Calculated properties

1. KY2NbO6 [R3]: MACE-MPA-0 (machine-learned potential) frequency of the lowest Γ-point optical mode (negative values denote imaginary frequencies) 88.21 1/cm
2. ScPtPdIn [F-43m], -3.6% biaxial (111) strain at constant perpendicular cell length: PBEsol frequency of the lowest Γ-point optical mode (negative values denote imaginary frequencies) 97.75 1/cm
3. AuSbS2 [Pnma]: rVV10 frequency of the lowest Γ-point optical mode (negative values denote imaginary frequencies) -59.43 1/cm
4. WZrGe2 [P-6m2]: PET-OMAD-S (machine-learned potential) (remark: doubtful: it relaxed to a cell whose proportions differ from the given one's by over 8%) frequency of the lowest Γ-point optical mode (negative values denote imaginary frequencies) 142.1 1/cm
5. ordered Sn0.125Ge0.125Si0.75 [P3m1]: HSE06 frequency of the lowest Γ-point optical mode (negative values denote imaginary frequencies) 57.78 1/cm
6. HfZrSi [P4/nmm], lattice fixed to that of HfTiSi: r2SCAN frequency of the lowest Γ-point optical mode (negative values denote imaginary frequencies) 107.5 1/cm
7. RuPtGaAl [F-43m]: vdW-DF frequency of the lowest Γ-point optical mode (negative values denote imaginary frequencies) 136.6 1/cm
8. MgCu2Ga [P4/mmm], [100], [001] shear strain component = +3.6%: HSE06 frequency of the lowest Γ-point optical mode (negative values denote imaginary frequencies) 76.12 1/cm
9. Ti6CN5 [P-3m1]: HSE06 frequency of the lowest Γ-point optical mode (negative values denote imaginary frequencies) 131.5 1/cm
10. Tl3VO4 [Imm2]: PBEsol frequency of the lowest Γ-point optical mode (negative values denote imaginary frequencies) 22.11 1/cm, average ε∞ 5.829, long-wavelength index of refraction (isotropic average) 2.414
11. CsCl-type PdIn, [111] axis strained uniaxially by +1.5%: LDA+SOC frequency of the lowest Γ-point optical mode (negative values denote imaginary frequencies) 136.0 1/cm
12. Cd2Zn2SeS3 [C2]: PBEsol frequency of the lowest Γ-point optical mode (negative values denote imaginary frequencies) 58.86 1/cm
13. CaMgTe2 [R-3m]: MACE-MPA-0 (machine-learned potential) frequency of the lowest Γ-point optical mode (negative values denote imaginary frequencies) 72.65 1/cm
14. Rb2CaCd2Te4 [C2/m], lattice fixed to that of Cs2CaCd2Te4: r2SCAN frequency of the lowest Γ-point optical mode (negative values denote imaginary frequencies) 37.49 1/cm, average ε∞ 5.144, long-wavelength index of refraction (isotropic average) 2.268
15. Fe2Sb2O7 [C2/m]: PBEsol (remark: not the ground state) frequency of the lowest Γ-point optical mode (negative values denote imaginary frequencies) -64.43 1/cm
16. FeRh2In [P4/mmm], 3 GPa: HSE06 frequency of the lowest Γ-point optical mode (negative values denote imaginary frequencies) 136.9 1/cm
17. P2Se3 [P-3m1]: r²SCAN+D3(BJ) frequency of the lowest Γ-point optical mode (negative values denote imaginary frequencies) -88.79 1/cm
18. ScZr2MgN [P4/mmm], +2.4% biaxial strain in the (001) plane: PET-OMat-S (machine-learned potential) frequency of the lowest Γ-point optical mode (negative values denote imaginary frequencies) 165.2 1/cm
19. InGaSb2 [Pmm2]: PET-OMAD-S (machine-learned potential) frequency of the lowest Γ-point optical mode (negative values denote imaginary frequencies) 28.29 1/cm
20. LiFeI4 [I-4]: PET-OMat-S (machine-learned potential) (remark: not the ground state) frequency of the lowest Γ-point optical mode (negative values denote imaginary frequencies) 22.17 1/cm
21. PbCdSnS3 [P3m1], +1.5% biaxial strain in the (0001) plane: PBEsol frequency of the lowest Γ-point optical mode (negative values denote imaginary frequencies) 53.23 1/cm
22. FeZn2 [Cmcm]: PBEsol frequency of the lowest Γ-point optical mode (negative values denote imaginary frequencies) 86.44 1/cm
23. A15 V3Sn [Pm-3n]: CHGNet 0.3.0 (machine-learned potential) frequency of the lowest Γ-point optical mode (negative values denote imaginary frequencies) 87.04 1/cm
24. Hg4Mg3Se2Te5 [R3m]: PET-OMat-S (machine-learned potential) frequency of the lowest Γ-point optical mode (negative values denote imaginary frequencies) 12.08 1/cm